compound & symmetry & system & functional & result \\
\hline
Sc3 Zr1(110) & P4/mmm & 4.5 Å film & r2SCAN+SOC & density of electronic states g(E) within roughly 0.2 eV on either side of the Fermi level 1.886 states/eV per atom \\
Ca1 Ge1 In1 & P63/mmc & calcium-site barium (next to 6 Ge), 1 in 12 & r2SCAN & density of electronic states g(E) within roughly 0.4 eV on either side of the Fermi level 0.194 states/eV per atom \\